DFT results

Experimentally, unstrained GeO2 (rutile, P42/mnm) has a band gap of 4.68 eV. GGA-PBE predicts that rutile GeO2 (space group P42/mnm) (-4.5% uniaxial strain along [001], other dimensions held) (remark: doubtful) has a calculated energy gap of 2.2 eV.
GGA-PBEsol predicts that TaHfW2N4 (space group Pmm2) (Pmm2 order with 44% unlike pairs) has a calculated energy gap of 0.0 eV.
B3PW91 gives Sn₂Ge₃Si₃ (space group P3m1) a calculated energy gap of 0.0 eV.
GGA-PBEsol predicts that Fe3IrPtNi (space group P4mm) (remark: not the ground state) has a calculated energy gap of 0.0 eV.